First-principles data

a free-standing (001) film of 6 cation layers cut from tetragonal (P42/nmc) ZrO2, indexed on a 3.6 × 3.6 × 5.2 Å cell, with 1 × (O added as a peroxide) on each face per 26 Å² cell | PBEsol on r2SCAN+rVV10 geometries (remark: not checked against measurements; the bare film is only metastable) | energy change from the bare film (per O added as a peroxide, taking up O2, negative if favorable) -0.120 eV
freestanding (101)-oriented tetragonal Hf0.5Zr0.5O2 (P42/nmc) thin film with a thickness of 5 cation layers, hkl relative to a 3.6 Å × 3.6 Å × 5.2 Å cell, alternating Hf and Zr cation planes, each surface covered with 1 H2O per 45 Å² cell | r2SCAN on r2SCAN+rVV10 geometries (remark: the same calculation in r2SCAN+rVV10 missed its lab check; the bare film is only metastable) | energy change from the bare film (per H2O taken up, negative if favorable) -1.708 eV